Simulation summary

At the r2SCAN level, a (10-11)-oriented surface of trigonal Co3Be2Si [P-3m1, no. 164] (without spin polarization) shows a work function of 4.7 eV.